Q: What does r2SCAN+rVV10 give for the etch step HBr(g) → Br (on 3 W) + H (on 1 O) (HBr splitting its H-Br bond, starting over W and O) on W(110), with half a layer of O in threefold hollows (2×1) (1.13 nm² surface cell) (remark: not checked against measurements)?
A: The adsorption energy before reaction (negative if bound) is -0.38 eV and the reaction energy (from the separated reactants to the product) is -1.40 eV.